1. InGa$_{2}$AlS$_{4}$ (#156): DFT (r2SCAN) calculated least direct gap 2.20 eV
2. CrGeMoO6 (P42nm), temperature: 300: Boltzmann equation in r2SCAN+U (remark: without scattering by spins) mean lattice thermal conductivity in r2SCAN+U at 300 K 24.9 W/(m K), lattice thermal conductivity in its worst direction at 300 K by the Boltzmann equation in r2SCAN+U 24.41 W/(m K), ratio of the best direction's lattice thermal conductivity to the worst's at 300 K by the Boltzmann equation in r2SCAN+U 1.05
3. TaNb$_{4}$C$_{4}$N (#12): DFT (r2SCAN) calculated band gap 0.00 eV
4. AgAuIn$_{2}$Te$_{2}$Se$_{2}$ (#5): r2SCAN+rVV10 volume 30.2 Å³/atom
5. LiBO2 (Pna21), temperature: 300: hybrid DFT (HSE06) lattice thermal conductivity in its best direction at 300 K by the Boltzmann equation in HSE06 39.09 W/(m K), mean lattice thermal conductivity with one isotope of each element at 300 K by the Boltzmann equation in HSE06 38.29 W/(m K), share of the heat-carrying phonons' scattering that is by four-phonon collisions at 300 K by the Boltzmann equation in HSE06 4.0 %, free path beyond which half of the heat is carried at 300 K by the Boltzmann equation in HSE06 102.2 nm, lattice thermal conductivity along a at 300 K by the Boltzmann equation in HSE06 33.31 W/(m K), lattice thermal conductivity along b at 300 K by the Boltzmann equation in HSE06 39.09 W/(m K)
6. Sc2O (P-3m1): DFT (PBEsol) net moment 0.00 μB/atom
7. AgNbWO$_{6}$ (#216): r2SCAN+U calculated least direct gap 1.42 eV, calculated band gap with spin-orbit coupling 1.34 eV
8. HfTa8Pt8AuGa9 (P3m1), temperature: 300: Boltzmann equation in PET-MAD, on a structure that the potential relaxed and DFT didn't share of the heat-carrying phonons' scattering that is by four-phonon collisions at 300 K by the Boltzmann equation in a learned potential 3.9 %, free path beyond which half of the heat is carried at 300 K by the Boltzmann equation in a learned potential 84.8 nm, lattice thermal conductivity along a at 300 K by the Boltzmann equation in a learned potential 14.70 W/(m K), lattice thermal conductivity along b at 300 K by the Boltzmann equation in a learned potential 14.70 W/(m K), lattice thermal conductivity along c at 300 K by the Boltzmann equation in a learned potential 10.63 W/(m K)
9. coloradoite (mercury telluride): hybrid DFT (HSE06) calculated band gap 0.00 eV; vs expt.: band gap 0.0 eV (300 K)
10. Mg4B6O13 (I-43m): DD-r2SCANH calculated band gap 8.91 eV
11. cubic Sc2O3 (Ia-3), temperature: 300: Boltzmann equation in r2SCAN mean lattice thermal conductivity at 300 K by the Boltzmann equation in r2SCAN 14.16 W/(m K), lattice thermal conductivity in r2SCAN at 300 K in the worst direction 14.2 W/(m K), ratio of the best direction's lattice thermal conductivity to the worst's at 300 K by the Boltzmann equation in r2SCAN 1.00, mean width of the phonons, as a share of their frequency, at 300 K by the Boltzmann equation in r2SCAN 1.20 %, share of the lattice thermal conductivity that is tunnelling between modes at 300 K by the Boltzmann equation in r2SCAN 9.00 %; vs expt.: thermal conductivity 17 W/(m K) (bixbyite, 298 K)
12. AgScO$_{2}$ (#33): an optimally tuned hybrid (PBE-based) tuned share of exact exchange at short range 39.5 %, spread of the Wannier function that it's tuned on 0.76 Å²
13. ordered In$_{0.25}$Ga$_{0.75}$S(101) slab (#62): r2SCAN+rVV10 ionization energy 4.54 eV
14. Hg$_{2}$CdZnS$_{4}$ (#121): hybrid DFT (HSE06) calculated band gap 1.40 eV
15. RbBiO$_{3}$ (#221): r2SCAN+rVV10 energy of formation -1.26 eV/atom
16. rock-salt indium monoselenide (#225): r2SCAN+rVV10, from the optical spectrum plasma energy of the free electrons 6.66 eV